* LaScIn (P4/nmm), (001) surface, 7.8 Å film: PBEsol+SOC (remark: doubtful) density of states within about 0.2 eV of the Fermi level 1.394 states/eV per atom
* US2O9 (P-1, no. 2), phosphorus on the oxygen site (P_{O}) (site 1 of 9), 1 out of 18: PBEsol lattice constant a 6.710 Å, lattice constant b 6.976 Å, lattice constant c 8.334 Å, mean distance from the doped site to its nearest neighbour 2.061 Å, change in volume per atom 5.108 %
* (110)-oriented AgBSe2 surface (I-42d, no. 122), t_film = 8.0 Å: r2SCAN ionization potential 5.61 eV
* PbNiNa2O4 (P2/m, no. 10), neutral interstitial hydrogen atom (H_{i}), supercell of 32 atoms: HSE06 computed widest gap near the Fermi level 1.079 eV, computed gap between filled and empty levels 0.231 eV, net spin moment of the cell 9 μB, largest spin moment on one atom 1.744 μB
* Sc4YN5 (I4/m, no. 87): rev-vdW-DF2 (remark: doubtful: the gap is so narrow that the bands may be crossed or inverted) computed band gap 0.05 eV
* Y3CTe (Cmcm, no. 63): r²SCAN+SOC density of states within about 0.2 eV of the Fermi level 0.669 states/eV per atom
* SiN2 (Pa-3, no. 205), cadmium on the silicon site (Cd_{Si}), 1 out of 16: HSE06 lattice constant a 4.466 Å, mean distance from the doped site to its 6 nearest neighbours 2.093 Å, change in volume per atom 3.070 %
* Ru3Ti2Sb2 (R3m, no. 160): PBEsol lowest optical phonon at the zone centre (negative if imaginary) 116.5 cm⁻¹